DFT results

Formula & Symmetry & Case & Method & Result \\
\hline
calcium lanthanum titanium oxide (CaLa$_{2}$TiO$_{6}$) & P2$_{1}$/c & +1.5% [010] uniaxial strain, lateral dimensions fixed & DFT (PBEsol) & mean distance to the nearest neighbour 2.089 Å; shortest distance from La to its first shell of neighbours 2.367 Å; longest distance from La to its first shell of neighbours 2.966 Å \\
CuHfTiBi$_{3}$ intermetallic & Pmm2 & [001], [100] shear strain component = +4.5% & DFT (PBEsol) & mean distance to the nearest neighbour 2.869 Å; shortest distance from Ti to its first shell of neighbours 2.841 Å; longest distance from Ti to its first shell of neighbours 3.017 Å \\
Mg2YVO6 & Cc & on the lattice of Mg2InVO6 & DFT (PBE) & mean distance to the nearest neighbour 1.900 Å; mean distance from the Y site to its 4 nearest neighbours 2.148 Å \\
ordered Sc$_{0.5}$Al$_{0.25}$In$_{0.25}$N & Pmm2 & biaxially strained by -2.4% in the (001) plane, cell otherwise fixed & DFT (PBEsol) & mean distance to the nearest neighbour 2.134 Å; shortest distance from N to its first shell of neighbours 2.092 Å; longest distance from N to its first shell of neighbours 2.309 Å \\